DFT results

DFT (r2SCAN) run on BaVN2 (space group Cmce) finished: square root of the a-axis mean-square displacement of Ba at 298 K = 0.097 Å, root-mean-square displacement of barium atoms along b at 298 K = 0.091 Å, u_rms of Ba along c at 298 K = 0.086 Å, square root of the a-axis mean-square displacement of V at 298 K = 0.077 Å, root-mean-square displacement of vanadium atoms along b at 298 K = 0.076 Å, u_rms of V along c at 298 K = 0.072 Å
DFT (r2SCAN) run on La5Ge2C2 (space group Pbam) finished: rate of change of the top mode's frequency with pressure = 2.3 cm-1/GPa, Grüneisen parameter γi of the highest-wavenumber mode = 0.11, minimum of −∂ln ωi/∂ln V over modes with ωi ≥ 50 cm-1 = -1.5, bulk modulus (K) = 57 GPa
DFT (r2SCAN) run on PrNi2B2C (space group I4/mmm) finished: praseodymium phonon band centre = 130 cm^-1, nickel phonon band centre = 197 cm^-1, boron phonon band centre = 534 cm^-1, carbon phonon band centre = 611 cm^-1
DFT (r2SCAN) run on D022 VPd3, 300 K (remark: metallic, and in good metals electrons carry most of the heat; the lattice part leaves out scattering by electrons, so may be too high) finished: phononic part of the thermal conductivity for heat flow along the crystallographic a axis = 6.5 W/mK, κL,b = 6.5 W/mK, phonon thermal conductivity parallel to c = 6.8 W/mK
HSE06 with spin–orbit coupling run on CuInTeS (space group I212121), n-type carriers finished: largest ratio of power factor to scattering time at 600 K with a thermopower of at least 100 μV/K in magnitude = 3.5 ×10¹⁰ W/(m K² s), largest ratio of power factor to scattering time at 900 K with a thermopower of at least 100 μV/K in magnitude = 7.5 ×10¹⁰ W/(m K² s)
DFT (r2SCAN) run on Ba2YOsO6 (space group Fm-3m), 600 K finished: lattice contribution to the thermal conductivity = 3.1 W/mK, phonon thermal conductivity of the isotopically pure crystal = 3.1 W/mK, κ_lat (grain size 100 nm) = 2.6 W/mK, phononic thermal diffusivity = 1.2 mm²/s, isochoric volumetric heat capacity = 2.67 MJ/(m³ K), heat-capacity-weighted anharmonic linewidth (% of frequency) = 3.5
DFT (r2SCAN) run on BaSi7P10 (space group P1) finished: largest thickness-shear coupling k² = 1.2 %, maximum clamped-film piezoelectric constant e31,f = 0.28 C/m2, energy-harvesting figure of merit FOM_max = 0.7 GPa
r2SCAN+rVV10 run on SrP (space group P-62m), 600 K finished: frequency below which phonons contribute 50% of κL in 100 nm grains = 71 cm^-1, frequency below which phonons contribute 90% of κL in 100 nm grains = 143 cm^-1